DFT results

At the rSCAN level, ZrMoWO8 in Cm (remark: doubtful) shows a reciprocal of the direction-averaged inverse hole effective mass of 1.972 m_0.
At the MS1 level, Ag2CuTaTe4 in P-42m shows a reciprocal of the direction-averaged inverse hole effective mass of 0.516 m_0.